Calculated properties

tetragonal Ba₂ZrSe₂S₂ [I4/mmm]
functional: r2SCAN meta-GGA
total magnetic moment per atom: 0.00 μB/atom

trigonal InAlTeO₆ [P312]
functional: r²SCAN+rVV10
total magnetic moment per atom: 0.00 μB/atom

orthorhombic Mg₅FeGeO₈ [Immm]
functional: HSE06 hybrid DFT
total magnetic moment per atom: 0.00 μB/atom

monoclinic V₃(PO₄)₂ [P2₁/c]
functional: r²SCAN+U
total magnetic moment per atom: 0.00 μB/atom